1. Zr–N bond cleavage in ZrF3-NHZr(OH)3 (a cluster model of an oxidized zirconium nitride surface) by HF2⁻ in aqueous solution, with 3 extra explicit water molecules and 1 M etchant, route where the new group first attaches to the metal: r2SCAN-D4/SMD//B3LYP-D4 (remark: this method missed its lab check; includes the metal's uptake of water; the metal may hold too few waters; forms with a further bridge, which can be much lower, were left out) Gibbs energy of the second transition state relative to the separated reactants (Zr-F forms, 25 °C) -181.2 kJ/mol, Gibbs energy of the third transition state relative to the separated reactants (Zr-N breaks, 25 °C) -178.5 kJ/mol
2. aqueous cleavage of the Ti-N bond of Ti(OH)3-NHTi(OH)3 (a cluster model of the oxidised surface of a nitride of Ti) by NH2OH (by its O), with 3 extra explicit water molecules and 1 M etchant, route where the new group first attaches to the metal: LC-ωPBE-D3(BJ)/SMD//B3LYP-D4 (remark: this method missed its lab check; no saddle was found, so a constrained structure stands in for it; includes the metal's uptake of water; the metal may hold too few waters; forms with a further bridge, which can be much lower, were left out) Gibbs energy of the second transition state relative to the separated reactants (Ti-N breaks, 25 °C) -12.8 kJ/mol